{"formula": "4H-SiC", "sg": "P63mc", "case": "C on Si's site next to vanadium (V, which isn't a vacancy) on Si's site, 4H polytype, charge -1, spin 1, on the quasi-cubic site of Si and the quasi-cubic site of Si, about C1 symmetry, nucleus: Si with 4 C at 1.85 to 1.91 Å, 3.17 Å from the atom with the most spin", "xc": "r2SCAN on HSE06 geometries", "remark": "the isotropic part lacks core polarization", "isotropic hyperfine constant a(²⁹Si) [MHz]": -17.1, "axial spin-dipolar term b of the ²⁹Si A-tensor (A∥ = a_iso + 2b) [MHz]": -0.80}
{"formula": "Si (silicon)", "case": "Cu_i, charge 0, spin 1/2, about Td symmetry, nucleus: Si with 4 Si at 2.36 to 2.39 Å and 1 Cu at 2.42 Å, 2.42 Å from the atom with the most spin, mean of 4 alike", "xc": "HSE06", "remark": "probably depends on the cell's size; the isotropic part lacks core polarization", "isotropic hyperfine constant a(²⁹Si) [MHz]": -27.8, "axial spin-dipolar term b of the ²⁹Si A-tensor (A∥ = a_iso + 2b) [MHz]": 0.38}
{"formula": "β-silicon nitride", "sg": "P6_3/m", "case": "(C_N–Mg_Si) defect complex, charge 0, spin 1/2, on the N site with 3 Si at a mean 1.73 Å, about C1 symmetry, nucleus: Si with 3 N at 1.71 to 1.73 Å and 1 C at 1.91 Å, 1.91 Å from the atom with the most spin, the higher in isotropic coupling's size of 2 such", "xc": "r2SCAN on HSE06 geometries", "remark": "the isotropic part lacks core polarization", "isotropic hyperfine constant a(²⁹Si) [MHz]": 30.9, "axial spin-dipolar term b of the ²⁹Si A-tensor (A∥ = a_iso + 2b) [MHz]": -1.90}
{"formula": "sinoite (disilicon dinitride oxide)", "case": "Sc_Si, charge +1, spin 1, about C1 symmetry, nucleus: Si with 1 O at 1.59 Å and 3 N at 1.70 to 1.73 Å, 4.38 Å from the atom with the most spin", "xc": "DD-PBE0 on HSE06 geometries", "remark": "the isotropic part lacks core polarization", "isotropic hyperfine constant a(²⁹Si) [MHz]": 13.7, "axial spin-dipolar term b of the ²⁹Si A-tensor (A∥ = a_iso + 2b) [MHz]": -0.19}
{"formula": "m-hafnium oxide", "case": "(Si_Hf–Ti_Hf) defect complex, charge +1, spin 1/2, about C1 symmetry, nucleus: Si with 5 O at 1.70 to 1.88 Å, part of the defect, 1.77 Å from the atom with the most spin", "xc": "PBEsol on HSE06 geometries", "remark": "a lower, rearranged state exists; the isotropic part lacks core polarization", "isotropic hyperfine constant a(²⁹Si) [MHz]": 15.1, "axial spin-dipolar term b of the ²⁹Si A-tensor (A∥ = a_iso + 2b) [MHz]": -0.52}
{"formula": "baddeleyite (zirconia)", "case": "(Si_Zr–O_i) defect complex, charge -1, spin 1/2, about C1 symmetry, nucleus: Si with 4 O at 1.63 to 1.65 Å, part of the defect, 1.63 Å from the atom with the most spin", "xc": "r2SCAN on HSE06 geometries", "remark": "this charge is never the stable one; the isotropic part lacks core polarization", "isotropic hyperfine constant a(²⁹Si) [MHz]": 9.06, "axial spin-dipolar term b of the ²⁹Si A-tensor (A∥ = a_iso + 2b) [MHz]": -2.22}
{"formula": "zinc-blende Si0.5Ge0.5", "case": "Cd_Si, an ordered alloy, charge 0, spin 1, about C3v symmetry, nucleus: Si with 4 Ge at 2.40 Å, 5.96 Å from the atom with the most spin, mean of 6 alike", "xc": "r2SCAN on HSE06 geometries", "remark": "the ground state is unsure; probably depends on the cell's size; the isotropic part lacks core polarization", "isotropic hyperfine constant a(²⁹Si) [MHz]": -3.91, "axial spin-dipolar term b of the ²⁹Si A-tensor (A∥ = a_iso + 2b) [MHz]": -1.26}
{"formula": "α-quartz SiO2", "sg": "P3221", "case": "C on Si's site next to Zr on Si's site, charge +1, spin 1/2, about C1 symmetry, nucleus: Si with 4 O at 1.61 to 1.62 Å, 3.91 Å from the atom with the most spin", "xc": "r2SCAN on HSE06 geometries", "remark": "the isotropic part lacks core polarization", "isotropic hyperfine constant a(²⁹Si) [MHz]": 1.63, "axial spin-dipolar term b of the ²⁹Si A-tensor (A∥ = a_iso + 2b) [MHz]": -0.24}